Simulation summary

## C₈H₁₃NO₇ (P1̄, No. 2)
r²SCAN+rVV10 results
Vzz at the N nucleus: 2.83 ×10²¹ V/m²
N-site field-gradient asymmetry parameter: 0.06
abs(CQ) for N: 1.40 MHz
highest pure quadrupole resonance frequency of nitrogen: 1.07 MHz